Calculated properties

Q: What does DFT-r2SCAN give for cubic Ba₂ZrSnO₆ (space group Fm-3m)?
A: The volume is 14.5 Å³ per atom.